PET-OMat-S (machine-learned potential) run on Al3AuCuNiY3 (No. 174) finished: lowest zone-center optical phonon frequency (negative if imaginary) = 86.17 cm⁻¹
PBEsol run on PdRhTi4 (No. 123), biaxial ε_∥ = -2%, (001) plane finished: computed E_g = 0.00 eV